Calculated properties

Q: What does DFT-PBEsol give for HfSnSiGeO<sub>8</sub> [Imm2, No. 44]?
A: The calculated band gap is 2.0 eV.